Crystal  Space group  Theory  Calculated minimum direct band gap [eV]
thallium yttrium sulfide TlYS2  R-3m  HSE06@PBE  3.275